transition-state theory on r²SCAN+rVV10 (no better than guessing on published processes) run on clean Cu(111) surface versus an a-Al₂O₃ surface with 7.2 OH groups per nm², initial uptake of tetrakis(ethylmethylamido)hafnium with no inhibitor, precursor at 10 Pa (remark: this method missed its lab check on sticking probabilities; first steps on ideal surfaces, not a film's selectivity; one patch of a glass that a learned potential made; the slab has a lower form; this approach missed its lab check on selectivity; uptake on Al2O3 may be too high; uptake on Cu(111) may be too high) finished: log10 of the uptake rate ratio of Cu(111) to Al₂O₃ at 150 °C = 0.0, log10 of the uptake rate ratio of Cu(111) to Al₂O₃ at 250 °C = 0.0, log10 of the uptake rate ratio of Cu(111) to Al₂O₃ at 350 °C = 0.0